First-principles data

Ba$_{2}$CoFeO$_{6}$ [I4/mmm] | r2SCAN+U | maximum local moment m$_{max}$ 3.36 μB | μ_0M_s 0.68 T | unsigned degree of spin polarisation at E$_{F}$ 54 % | energy advantage of parallel spin alignment over the best alternative arrangement 47.3 meV per magnetic atom